breakdown of CNCO already adsorbed on ruthenium (10-15) into CN* and CO* was studied in optB88-vdW//rev-vdW-DF2 (remark: not checked against measurements), where its reaction energy (each species adsorbed separately) equals -1.55 eV.

Within RPBE//rev-vdW-DF2, breakdown of CHCHC already adsorbed on molybdenum (321) into CHC* and CH* (remark: not checked against measurements) is found to have a reaction energy (each species adsorbed separately) of -0.14 eV.

The reaction O-[C5H15N2Si]* + HfCl4 → O-HfCl3* + [C5H15N2Si]Cl at a full inhibitor layer of tris(dimethylamino)(methyl)silane (bound by SiMe(NMe2)3 + H* → SiC5H15N2* + C2H7N; 1.4 per nm²) on amorphous SiO2 with 4.1 OH/nm² (in-plane cell area 1.45 nm²) was studied in r2SCAN+rVV10 (remark: not checked against measurements; one patch of a glass that a learned potential made; other bonds change too; the slab has a lower form), where its reaction energy (from the separated reactants to the adsorbed products) equals -0.93 eV and its reaction energy (from the separated reactants to the separated products) equals -0.22 eV.